Calculations on Nb4AlSnC2 (space group P-6m2) with r2SCAN meta-GGA yield a magnetic moment per atom of 0.00 μB per atom.

With r²SCAN+rVV10, we obtain for RbInBi (space group P4/nmm) an elongation of the Wulff shape of 1, a particle flatness (Wulff model) of 1.56, a proportion of the equilibrium particle surface occupied by the dominant facet type of 38 %, an average surface energy of the equilibrium crystal shape of 0.25 J m-2, an energy of formation of a 5 nm nanocrystal of -0.296 eV/atom and a particle sphericity from the Wulff construction of 0.88.

Calculations on the (11-20) surface of SmPd2Al3 (space group P6/mmm) with r2SCAN meta-GGA yield a surface energy of 1.58 J m-2.

Calculations on orthorhombic V2MoO8 (space group Cmm2, no. 35) with r²SCAN+rVV10 yield a magnetic moment per atom of 0.00 μB per atom.

With r2SCAN meta-GGA, we obtain for triclinic AgMg4Ti5O16 (space group P1, no. 1) a maximum local magnetic moment of 0.30 Bohr magnetons, a saturation magnetization of 0.00 T and an energy change from FM to the most stable non-FM ordering of -17 meV per magnetic atom.

Calculations on tetragonal Ti2Al (3 3 2) (space group I4/mcm, no. 140) with r2SCAN meta-GGA yield a surface energy of 1.74 J m-2.

With r2SCAN meta-GGA, we obtain for cubic Pr3Ni6Si2 (space group Im-3m, no. 229) (remark: 4f levels left out) a calculated electronic band gap of 0.00 eV.

With an optimally tuned hybrid (PBE-based, with a spin-orbit correction), we obtain for orthorhombic Mg2ZnSeS2 (space group Cmc2_1, no. 36) a calculated difference between the minimum direct gap and the fundamental gap with the optimally tuned hybrid functional of 0.00 eV.

Calculations on monoclinic Pb2CdO2I2 (space group C2/m, no. 12) with r²SCAN+rVV10 yield a bulk modulus B_0 of 33 GPa.

Calculations on the (3-1-21) surface of Pd15P2 (space group R-3) with r2SCAN meta-GGA yield a surface energy of 1.49 J m-2.

Calculations on hexagonal Tb(OH)3 (10-10) with r2SCAN meta-GGA (remark: 4f levels left out) yield an ionization potential (IP) of 6.00 eV.

Calculations on monoclinic ScGa7Al24N32 (space group Cm, no. 8) with r²SCANh yield a formation enthalpy of -1.44 eV/atom.